Computed values

We ran r2SCAN+rVV10 on a slab model of the monoclinic HfO₂ (1̄01) surface (P21/c, free-standing, 8 cation layers) (with 1 NH3 taken up on each face per 35 Å² cell) (remark: not checked against measurements; sensitive to the arrangement of H) and found that its change from the bulk in the spacing between cation layers 7 and 8 (counted from the face with the higher vacuum level) is -5.9 %.